Simulation summary

adsorbate-free monoclinic HfO2(-111), gain peak (mostly the umbrella of CH3 bonded to Si) in the infrared difference spectrum (after less before, reacting groups only, field normal to the surface, 20 cm-1 line width) of the step SiMe3(NMe2) → SiMe3* + NMe2*, 1.3 nm² cell by r2SCAN+rVV10 (remark: such values missed their lab check in r2SCAN+rVV10; the product may have lower forms) → harmonic wavenumber 1269 cm-1
the gas-phase reaction B(OiPr)3 → B(OH)(OiPr)2 + propene by PBE0-D3(BJ) → magnitude of the transition state's imaginary frequency 1544 cm-1, C-H distance in the transition state (breaking bond) 1.291 Å, O-C distance in the transition state (breaking bond) 2.088 Å, O-H distance in the transition state (forming bond) 1.365 Å
La3Pd4Ge4 [Immm], r2SCAN structure, axes a < b < c by PBEsol + Boltzmann transport with a constant relaxation time (remark: the same calculation in r2SCAN missed its lab check on Hall coefficients for a constant mean free path; so anisotropic that a polycrystal's value can lie far from the mean) → ordinary weak-field Hall coefficient at 295 K (negative if electron-like) (field along a) 3.55 ×10⁻¹⁰ m³/C, ordinary weak-field Hall coefficient at 295 K (negative if electron-like) (field along b) 2.44 ×10⁻¹⁰ m³/C, ordinary weak-field Hall coefficient at 295 K (negative if electron-like) (field along c) -1.88 ×10⁻¹⁰ m³/C, ordinary weak-field Hall coefficient at 295 K (negative if electron-like) (averaged over directions) 1.37 ×10⁻¹⁰ m³/C
a-In-Ga-Zn-O (In:Ga:Zn = 3:2:1) containing an H_i defect, 174-atom sample no. 4 by HISS + transition-state theory with r2SCAN prefactors (remark: a learned potential made the glass; the activation energy is too high, to judge by measurements) → log10 of the defect's diffusivity in cm²/s (charge +1, at 100 °C) -20.6, log10 of the defect's diffusivity in cm²/s (charge +1, at 200 °C) -16.4, log10 of the defect's diffusivity in cm²/s (charge +1, at 300 °C) -13.6, log10 of the defect's diffusivity in cm²/s (charge +1, at 400 °C) -11.7
ZnO, nitrogen in an interstitial position (N_i), charge +2, spin 1/2, about Cs symmetry, nucleus: Zn with 4 O at 1.93 to 2.15 Å, 2.88 Å from the atom with the most spin, mean of 2 alike by PBEsol on HSE06 geometries (remark: this charge is never the stable one; the isotropic part lacks core polarization) → isotropic ⁶⁷Zn hyperfine coupling a 11.1 MHz, axial ⁶⁷Zn hyperfine coupling b (A∥ = a + 2b) 1.37 MHz
single In atom on freestanding 1T-ZrS2 monolayer with one S vacancy in the top S layer by r2SCAN+rVV10 (remark: this method missed its lab check; the saddle is unconfirmed) → energy relative to the free atom (at the transition state for passing through) 1.03 eV, energy relative to bulk In (at the transition state for passing through) 3.67 eV, energy relative to an adatom on the pristine sheet (at the transition state for passing through) 3.51 eV
octafluorocyclobutane adsorbed on fluorinated α-Al2O3(0001), with 15.3 bridging F per nm², coverage 0.73 per nm², intact by HSE06-D3//r2SCAN+rVV10 (remark: not checked against measurements) → adsorption energy (negative if bound) -0.26 eV
the gas-phase dissociation IrMeCl2 → IrMeCl + Cl by r2SCAN-D4//ωB97X-D3(BJ) (remark: not checked against measurements; a ground state's spin is unsure) → bond dissociation energy at 0 K 3.92 eV
Sc(CH3NC(CH3)NCH2)(Me-amd)2 adsorbed on Al/Sc-terminated Al3Sc(111), Me-amd: N,N'-dimethylacetamidinate by optB88-vdW//rev-vdW-DF2 (remark: the same calculation in rev-vdW-DF2 missed its lab check) → formation energy (against Sc(s), CH4(g), NH3(g) and H2(g)) 7.03 eV
amorphous In-Ga-Zn oxide (In:Ga:Zn = 1:1:4), O atom (bonded to 1 Ga and 3 Zn at 1.90 to 2.15 Å), defect-free, quenched sample 4 by r2SCAN with semicore states (remark: such values missed their lab check; a learned potential made the glass) → quadrupole coupling C_Q of ¹⁷O -2.84 MHz
aq. ClO⁻ oxidation of SiH(SiH3)2-SiH3 (Si-Si bond, Si cluster model), 3 further explicit waters, etchant at 1 mol/L, one-step oxidation by PBE0-D3(BJ)/SMD//B3LYP-D4 (remark: this method missed its lab check) → Gibbs energy barrier at 25 °C (largest rise from the reactants or any minimum reached first) 52.1 kJ/mol, log10 of the Eyring rate per bond in s⁻¹ (25 °C, 1 mol/L of etchant) 3.7
H loss from CH2NH2* to give CH2NH* and H* on the N-terminated (10-11) facet of epsilon-TaN by harmonic transition-state theory on rev-vdW-DF2 (remark: this method missed its lab check on barriers) → log10 of the forward rate constant in s⁻¹ (200 °C) 4.8, log10 of the forward rate constant in s⁻¹ (300 °C) 6.2, log10 of the forward rate constant in s⁻¹ (400 °C) 7.2, log10 of the backward rate constant in s⁻¹ (300 °C, per site at unit coverages) -5.7
O interstitial in amorphous In-Zn-O (In:Zn = 1:3), at a site where it rests at charge 0 as a peroxide ion, with O bonded to Zn at 1.94 Å, Zn at 2.09 Å, In at 2.42 Å, and O bonded to Zn at 2.01 Å, In at 2.16 Å, Zn at 2.50 Å by r²SCAN (remark: a learned potential made the glass; not checked against measurements, and a related check on crystals missed; a single hole may be bound too weakly; one site in one model) → transition level below conduction band (0/-1) 0.23 eV, transition level below conduction band (-1/-2) 0.26 eV, transition level above valence band (0/-1) 0.64 eV, transition level above valence band (-1/-2) 0.61 eV
perovskite modification of SrTiO3, (111) film clamped to the lattice of LaNiO3, space group C2/m by DFT-LDA (remark: not checked against measurements) → strain energy relative to the stress-free cell 83.0 meV per formula unit, mean in-plane stress (positive if tensile) -9.8 GPa, imposed biaxial strain (positive if tensile) -2.46 %
bare Ir(111), surface Ir atom (bonded to 9 Ir, and to C and Al of the adsorbate; 0.2 Å above the adsorbate-free surface's top heavy atom) beside intact adsorbed AlMe2Cl, coverage 0.98 per nm² by PBEsol ΔSCF on r2SCAN+rVV10 geometries (remark: its lab check passed, but had no case like this; partly dissociated, with a bond stretched by over 18%) → core-level Ir 4f7/2 binding energy (from the Fermi level, calibrated to one measured line) 60.53 eV, core-level Ir 4f7/2 binding-energy shift (relative to the substrate's own line) -0.28 eV
conversion of surface-bound cyclo[CCCH2CH2CCHCH2CH] to cyclo[CCCH2CH2CCCH2CH] by O adatoms, with OH* as co-product, on Rh(211) by optB88-vdW//rev-vdW-DF2 (remark: not checked against measurements) → reaction energy (each species adsorbed separately) -0.70 eV
the aqueous cleavage of the Sc-O bond of Sc(OH)2(H2O)-OSc(OH)2(H2O) (a cluster model of Sc2O3) by HF2⁻, 3 further explicit waters, etchant at 1 mol/L, a path on which the metal first binds the new group by LC-ωPBE-D3(BJ)/SMD//B3LYP-D4 (remark: this method missed its lab check; includes the metal's uptake of water; the metal may hold too few waters; forms with a further bridge, which can be much lower, were left out) → Gibbs energy of the third intermediate relative to the separated reactants (with the bond whole and a new group other than water on the metal, 25 °C) -93.9 kJ/mol, Gibbs energy of the fourth transition state relative to the separated reactants (Sc-O breaks, 25 °C) -72.3 kJ/mol, Gibbs energy of the product complex relative to the separated reactants (25 °C) -77.2 kJ/mol
5-layer stack of WS2 in AbA BcB CbC BcB AbA stacking, sites lettered from the bottom, anions in capitals by rev-vdW-DF2 (remark: not checked against measurements) → spacing between the facing atomic planes of layers 1 and 2 (from the bottom) 3.051 Å, spacing between the facing atomic planes of layers 2 and 3 (from the bottom) 3.055 Å, spacing between the facing atomic planes of layers 3 and 4 (from the bottom) 3.055 Å, spacing between the facing atomic planes of layers 4 and 5 (from the bottom) 3.051 Å
Pca2_1 Hf0.5Zr0.5O2 (001) slab in vacuum (6 cation layers), polar axis c, Hf and Zr in alternate planes, with 1 × (Cl⁻ added on the positive face and H⁺ added on the negative face) per 26 Å² cell by HSE06 on r2SCAN+rVV10 geometries (remark: not checked against measurements; sensitive to the arrangement of H) → vacuum level at the polarization's positive face minus that at its negative face 0.46 eV
α-cristobalite SiO2(101) with 4.9 F per nm², etch step (*O)SiF3 + COF2(g) → *OCOF + SiF4(g) (COF2 breaking the last Si-O back bond; once the site has reacted with 2 HF), 1.63 nm² cell by transition-state theory on RPBE//r2SCAN+rVV10 (remark: r2SCAN+rVV10 missed its lab check on barriers) → log10 of the rate of crossing the barrier in s⁻¹ (from the gas at 1 Torr, per free site, 25 °C) -48.8, log10 of the rate of crossing the barrier in s⁻¹ (from the gas at 1 Torr, per free site, 250 °C) -28.0, log10 of the rate of crossing the barrier in s⁻¹ (from the gas at 1 Torr, per free site, 600 °C) -16.8
Gd-doped wurtzite Al0.75Sc0.25N with Gd on 2.08% of cation sites, stress-free, one quasi-random Al35Sc12GdN48 cell by GGA-PBEsol → static permittivity perpendicular to c (at fixed strain) 9.80, static permittivity along c (at fixed strain) 13.06
4H-SiC [P63mc], Cu on Si's site, 4H polytype, charge -2, spin 1/2, on the hexagonal site of Si, about Cs symmetry, nucleus: Si with 4 C at 1.81 to 1.91 Å, 3.08 Å from the atom with the most spin, mean of 2 alike by DD-PBE0 on HSE06 geometries (remark: the isotropic part lacks core polarization) → isotropic ²⁹Si hyperfine coupling a -7.35 MHz, axial ²⁹Si hyperfine coupling b (A∥ = a + 2b) -0.91 MHz
bare Ru(0001), N atom (in C6H14NSi; bonded to 2 C and Si) of reacted SiH3(NiPr2) (split into C6H14NSi (on Ru) and 3 × H (on Ru)), coverage 0.99 per nm² by r2SCAN on r2SCAN+rVV10 geometries (remark: other products may be lower) → Bader charge of N (ground state) -1.56 e, Bader charge of N (with the core hole, counting its charge) -1.35 e, adsorbate's gain of Bader electrons with the core hole (which overstates the charge transfer) 0.78
dissociative electron attachment to gas-phase CoOBr2 yielding Br⁻ and CoOBr by ωB97M-V//ωB97X-D3(BJ) (remark: not checked against measurements; the double hybrid and the other functionals disagree) → thermochemical threshold energy at 0 K -2.21 eV